At the TASK level, an Al vacancy close to the SiO₂/Al₀.₂₅Ga₀.₇₅N interface for the two polar orientations of Al₀.₂₅Ga₀.₇₅N (3.9 Å deep in Al₀.₂₅Ga₀.₇₅N from interface 2, the N-polar (0001̄) face of Al₀.₂₅Ga₀.₇₅N in contact with SiO₂, 4-fold N coordinated) (remark: one site in one model; a metastable level in HSE06; the same calculation in HSE06 missed its lab check) shows an energy of the 0/-1 transition level relative to the valence-band edge of Al₀.₂₅Ga₀.₇₅N of 1.20 eV.